First-principles data

With r²SCAN, we obtain for (111) cleavage through a layer of substitutional Ir on Cu sites in Cu (copper) (Fm-3m) (4.52 Ir atoms/nm² (1 per 4 primitive surface cells), charge-neutral supercell, cleaved between atomic layers 2.06 Å apart) a rigid separation energy (at a rigid opening of 0.25 Å) of 0.326 J/m², a rigid separation energy (at a rigid opening of 0.45 Å) of 0.800 J/m², a rigid separation energy (at a rigid opening of 0.65 Å) of 1.287 J/m², a rigid separation energy (at a rigid opening of 0.9 Å) of 1.820 J/m², a rigid separation energy (at a rigid opening of 1.4 Å) of 2.555 J/m² and a rigid separation energy (at a rigid opening of 2.2 Å) of 3.101 J/m².
With r²SCAN, we obtain for cleavage along the (111) plane of NbC (columbium carbide) (Fm-3m) (cleaved between atomic layers 1.29 Å apart, one surface C-terminated and the other Nb-terminated) a rigid separation energy (at a rigid opening of 0.15 Å) of 0.228 J/m², a rigid separation energy (at a rigid opening of 0.3 Å) of 0.818 J/m², a rigid separation energy (at a rigid opening of 0.45 Å) of 1.638 J/m², a rigid separation energy (at a rigid opening of 0.6 Å) of 2.578 J/m², a rigid separation energy (at a rigid opening of 0.68 Å) of 3.098 J/m² and a rigid separation energy (at a rigid opening of 0.8 Å) of 3.878 J/m².
With PBEsol, we obtain for brittle cleavage on a (0001) plane containing an interstitial carbon layer in Co (cobalt metal) (P63/mmc) (4.78 C atoms/nm² (1 per 4 primitive surface cells), charge-neutral supercell, cleaved between atomic layers 1.98 Å apart) a rigid separation energy (at a rigid opening of 2.2 Å) of 5.268 J/m² and a rigid separation energy (rigidly separated, far apart) of 5.532 J/m².
With r²SCAN, we obtain for (0001) cleavage through a layer of substitutional Al on Ru sites in Ru (elemental ruthenium) (P63/mmc) (3.95 Al atoms/nm² (1 per 4 primitive surface cells), charge-neutral supercell, cleaved between atomic layers 2.13 Å apart) a rigid separation energy (at a rigid opening of 2.2 Å) of 4.876 J/m² and a rigid separation energy (rigidly separated, far apart) of 5.325 J/m².
With r²SCAN, we obtain for (111) cleavage through a layer of substitutional Te on Al sites in Al (aluminium) (Fm-3m) (3.63 Te atoms/nm² (1 per 4 primitive surface cells), charge-neutral supercell, cleaved between atomic layers 2.30 Å apart) (remark: the guests' form in the crystal is probably only metastable) a rigid separation energy (at a rigid opening of 0.25 Å) of 0.078 J/m², a rigid separation energy (at a rigid opening of 0.45 Å) of 0.229 J/m², a rigid separation energy (at a rigid opening of 0.65 Å) of 0.390 J/m², a rigid separation energy (at a rigid opening of 0.9 Å) of 0.570 J/m², a rigid separation energy (at a rigid opening of 1.4 Å) of 0.844 J/m² and a rigid separation energy (at a rigid opening of 2.2 Å) of 1.092 J/m².
Calculations on cleavage along the (111) plane of NaCl (common salt) (Fm-3m) (cleaved between atomic layers 1.62 Å apart, one surface Na-terminated and the other Cl-terminated) with r²SCAN yield a rigid separation energy (at a rigid opening of 0.15 Å) of 0.028 J/m², a rigid separation energy (at a rigid opening of 0.3 Å) of 0.097 J/m², a rigid separation energy (at a rigid opening of 0.45 Å) of 0.201 J/m², a rigid separation energy (at a rigid opening of 0.6 Å) of 0.332 J/m², a rigid separation energy (at a rigid opening of 0.8 Å) of 0.536 J/m² and a rigid separation energy (at a rigid opening of 1.05 Å) of 0.823 J/m².
Calculations on cleavage on the (10-10) plane of Zn (P63/mmc) (cut between atomic planes 1.51 Å apart) with r²SCAN yield a rigid separation energy (at a rigid opening of 0.15 Å) of 0.078 J/m², a rigid separation energy (at a rigid opening of 0.3 Å) of 0.263 J/m², a rigid separation energy (at a rigid opening of 0.45 Å) of 0.493 J/m², a rigid separation energy (at a rigid opening of 0.53 Å) of 0.617 J/m², a rigid separation energy (at a rigid opening of 0.6 Å) of 0.727 J/m² and a rigid separation energy (at a rigid opening of 0.8 Å) of 1.015 J/m².
Calculations on cleavage through a sheet of Ge on Rh sites in the (111) plane of Rh (Fm-3m) (4.0 Ge per nm² or 1 per 4 primitive cells of the plane, neutral cell, cut between atomic planes 2.19 Å apart) with r²SCAN yield a rigid separation energy (rigidly separated, far apart) of 4.087 J/m².
With r²SCAN, we obtain for cleavage along the (011) plane of TiSi2 (titanium disilicide) (Fddd) (C54-type structure, setting with b < a < c, cleavage between layers 2.08 Å apart, mixed Ti/Si termination on both faces) (remark: r2SCAN probably overstates the clean faces' magnetism) a rigid separation energy (at a rigid opening of 1.05 Å) of 2.631 J/m², a rigid separation energy (at a rigid opening of 1.4 Å) of 3.258 J/m², a rigid separation energy (at a rigid opening of 1.9 Å) of 3.745 J/m², a rigid separation energy (at a rigid opening of 2.6 Å) of 4.020 J/m², a rigid separation energy (at a rigid opening of 3.6 Å) of 4.141 J/m² and a rigid separation energy (rigidly separated, far apart) of 4.182 J/m².
With r²SCAN, we obtain for (111) cleavage through a layer of substitutional Si on Pt sites in Pt (platinum) (Fm-3m) (3.72 Si atoms/nm² (1 per 4 primitive surface cells), charge-neutral supercell, cleaved between atomic layers 2.27 Å apart) (remark: a lower, probably false magnetic state was set aside) a rigid separation energy (at a rigid opening of 0.25 Å) of 0.373 J/m², a rigid separation energy (at a rigid opening of 0.45 Å) of 0.917 J/m², a rigid separation energy (at a rigid opening of 0.65 Å) of 1.470 J/m², a rigid separation energy (at a rigid opening of 0.9 Å) of 2.060 J/m², a rigid separation energy (at a rigid opening of 1.4 Å) of 2.836 J/m² and a rigid separation energy (at a rigid opening of 2.2 Å) of 3.349 J/m².
Calculations on cleavage on the (0001) plane of WC (P-6m2) (WC-type structure, cut between atomic planes 1.42 Å apart, with C outermost on one side and W on the other) with r²SCAN yield a rigid separation energy (at a rigid opening of 0.15 Å) of 0.428 J/m², a rigid separation energy (at a rigid opening of 0.3 Å) of 1.468 J/m², a rigid separation energy (at a rigid opening of 0.45 Å) of 2.829 J/m², a rigid separation energy (at a rigid opening of 0.55 Å) of 3.809 J/m², a rigid separation energy (at a rigid opening of 0.6 Å) of 4.302 J/m² and a rigid separation energy (at a rigid opening of 0.8 Å) of 6.179 J/m².
Calculations on cleavage along the (210) plane of Si (elemental silicon) (Fd-3m) (fracture between adjacent planes of atoms initially 0.61 Å apart) with r²SCAN yield a rigid separation energy (at a rigid opening of 1.4 Å) of 3.346 J/m², a rigid separation energy (at a rigid opening of 1.9 Å) of 4.021 J/m², a rigid separation energy (at a rigid opening of 2.6 Å) of 4.303 J/m², a rigid separation energy (at a rigid opening of 3.6 Å) of 4.466 J/m² and a rigid separation energy (rigidly separated, far apart) of 4.499 J/m².
With r²SCAN, we obtain for cleavage on the (0001) plane of SiC (P63mc) (4H polytype, cut between atomic planes 1.89 Å apart, with Si outermost on one side and C on the other) a rigid separation energy (at a rigid opening of 0.15 Å) of 0.293 J/m², a rigid separation energy (at a rigid opening of 0.3 Å) of 0.956 J/m², a rigid separation energy (at a rigid opening of 0.45 Å) of 1.774 J/m², a rigid separation energy (at a rigid opening of 0.52 Å) of 2.174 J/m², a rigid separation energy (at a rigid opening of 0.6 Å) of 2.631 J/m² and a rigid separation energy (at a rigid opening of 0.8 Å) of 3.732 J/m².
With r²SCAN, we obtain for brittle cleavage on a (110) plane containing an interstitial hydrogen layer in GaAs (gallium monoarsenide) (F-43m) (H sheet density 8.8 nm⁻² (2 per primitive in-plane cell), no net charge, cleaved between atomic layers 2.00 Å apart, mixed Ga/As termination on each side) (remark: the guests' form in the crystal is probably only metastable) a rigid separation energy (at a rigid opening of 0.25 Å) of 0.159 J/m², a rigid separation energy (at a rigid opening of 0.45 Å) of 0.424 J/m², a rigid separation energy (at a rigid opening of 0.6 Å) of 0.652 J/m², a rigid separation energy (at a rigid opening of 0.65 Å) of 0.729 J/m², a rigid separation energy (at a rigid opening of 0.9 Å) of 1.099 J/m² and a rigid separation energy (at a rigid opening of 1.4 Å) of 1.671 J/m².
Calculations on (110) cleavage through a layer of substitutional Sn on Fe sites in Fe (elemental iron) (Im-3m) (4.55 Sn atoms/nm² (1 per 4 primitive surface cells), charge-neutral supercell, cleaved between atomic layers 1.97 Å apart) with PBEsol yield a rigid separation energy (at a rigid opening of 2.2 Å) of 4.344 J/m² and a rigid separation energy (rigidly separated, far apart) of 4.716 J/m².
Calculations on cleavage along the (110) plane of NiAl (nickel monoaluminide) (Pm-3m) (cleavage across an interplanar gap of 2.02 Å, exposing Ni and Al atoms on each side) with r²SCAN yield a rigid separation energy (at a rigid opening of 0.15 Å) of 0.128 J/m², a rigid separation energy (at a rigid opening of 0.3 Å) of 0.430 J/m², a rigid separation energy (at a rigid opening of 0.45 Å) of 0.821 J/m², a rigid separation energy (at a rigid opening of 0.52 Å) of 1.015 J/m², a rigid separation energy (at a rigid opening of 0.6 Å) of 1.237 J/m² and a rigid separation energy (at a rigid opening of 0.8 Å) of 1.771 J/m².
With r²SCAN, we obtain for cleavage along the (100) plane of PbS (lead monosulfide) (Fm-3m) (cleavage across an interplanar gap of 2.99 Å, exposing Pb and S atoms on each side) a rigid separation energy (at a rigid opening of 0.15 Å) of 0.026 J/m², a rigid separation energy (at a rigid opening of 0.3 Å) of 0.083 J/m², a rigid separation energy (at a rigid opening of 0.45 Å) of 0.152 J/m², a rigid separation energy (at a rigid opening of 0.6 Å) of 0.222 J/m², a rigid separation energy (at a rigid opening of 0.8 Å) of 0.308 J/m² and a rigid separation energy (at a rigid opening of 1.05 Å) of 0.397 J/m².
With r²SCAN, we obtain for cleavage along the (311) plane of TiC (titanium(IV) carbide) (Fm-3m) (cleaved between atomic layers 0.65 Å apart, one surface C-terminated and the other Ti-terminated) (remark: r2SCAN probably overstates the clean faces' magnetism) a rigid separation energy (at a rigid opening of 0.15 Å) of 0.223 J/m², a rigid separation energy (at a rigid opening of 0.3 Å) of 0.757 J/m², a rigid separation energy (at a rigid opening of 0.45 Å) of 1.455 J/m², a rigid separation energy (at a rigid opening of 0.6 Å) of 2.220 J/m², a rigid separation energy (at a rigid opening of 0.8 Å) of 3.249 J/m² and a rigid separation energy (at a rigid opening of 1.05 Å) of 4.446 J/m².
With r²SCAN, we obtain for cleavage on the (001) plane of TiAl (P4/mmm) (L10 structure, cut between atomic planes 2.03 Å apart, with Ti outermost on one side and Al on the other) (remark: r2SCAN probably overstates the clean faces' magnetism) a rigid separation energy (at a rigid opening of 1.4 Å) of 2.734 J/m², a rigid separation energy (at a rigid opening of 1.9 Å) of 3.565 J/m², a rigid separation energy (at a rigid opening of 2.6 Å) of 4.228 J/m², a rigid separation energy (at a rigid opening of 3.6 Å) of 4.518 J/m² and a rigid separation energy (rigidly separated, far apart) of 4.599 J/m².
With r²SCAN, we obtain for cleavage along the (0001) plane of MoP (molybdenum monophosphide) (P-6m2) (WC-type, cleaved between atomic layers 1.59 Å apart to give P- and Mo-terminated surfaces) a rigid separation energy (at a rigid opening of 1.05 Å) of 3.885 J/m², a rigid separation energy (at a rigid opening of 1.4 Å) of 4.699 J/m², a rigid separation energy (at a rigid opening of 1.9 Å) of 5.406 J/m², a rigid separation energy (at a rigid opening of 2.6 Å) of 5.963 J/m², a rigid separation energy (at a rigid opening of 3.6 Å) of 6.275 J/m² and a rigid separation energy (rigidly separated, far apart) of 6.404 J/m².
With r²SCAN, we obtain for cleavage along the (11-20) plane of Al2O3 (aluminum(III) oxide) (R-3c) (corundum structure, cleaved between layers 0.54 Å apart, both surfaces O-terminated) a rigid separation energy (at a rigid opening of 0.15 Å) of 0.268 J/m², a rigid separation energy (at a rigid opening of 0.3 Å) of 0.870 J/m², a rigid separation energy (at a rigid opening of 0.45 Å) of 1.597 J/m², a rigid separation energy (at a rigid opening of 0.6 Å) of 2.330 J/m², a rigid separation energy (at a rigid opening of 0.8 Å) of 3.213 J/m² and a rigid separation energy (at a rigid opening of 1.05 Å) of 4.095 J/m².
Calculations on cleavage along the (111) plane of PtAl2 (platinum dialuminide) (Fm-3m) (CaF2 prototype, two Al-terminated surfaces, initial interplanar distance 1.70 Å at the cleavage plane) with r²SCAN yield a rigid separation energy (at a rigid opening of 1.05 Å) of 1.591 J/m², a rigid separation energy (at a rigid opening of 1.4 Å) of 2.003 J/m², a rigid separation energy (at a rigid opening of 1.9 Å) of 2.381 J/m², a rigid separation energy (at a rigid opening of 2.6 Å) of 2.642 J/m², a rigid separation energy (at a rigid opening of 3.6 Å) of 2.768 J/m² and a rigid separation energy (rigidly separated, far apart) of 2.803 J/m².
With r²SCAN, we obtain for cleavage along the (100) plane of FeAl (iron monoaluminide) (Pm-3m) (cleaved between atomic layers 1.42 Å apart, one surface Fe-terminated and the other Al-terminated) (remark: a lower, probably false magnetic state was set aside) a rigid separation energy (at a rigid opening of 1.05 Å) of 3.149 J/m², a rigid separation energy (at a rigid opening of 1.4 Å) of 4.136 J/m², a rigid separation energy (at a rigid opening of 1.9 Å) of 5.075 J/m², a rigid separation energy (at a rigid opening of 2.6 Å) of 5.765 J/m², a rigid separation energy (at a rigid opening of 3.6 Å) of 6.141 J/m² and a rigid separation energy (rigidly separated, far apart) of 6.311 J/m².
Calculations on cleavage on the (110) plane of GaSb (F-43m) (cut between atomic planes 2.17 Å apart, with Ga and Sb outermost on both sides) with r²SCAN yield a rigid separation energy (at a rigid opening of 1.05 Å) of 1.049 J/m², a rigid separation energy (at a rigid opening of 1.4 Å) of 1.381 J/m², a rigid separation energy (at a rigid opening of 1.9 Å) of 1.686 J/m², a rigid separation energy (at a rigid opening of 2.6 Å) of 1.879 J/m², a rigid separation energy (at a rigid opening of 3.6 Å) of 1.951 J/m² and a rigid separation energy (rigidly separated, far apart) of 1.974 J/m².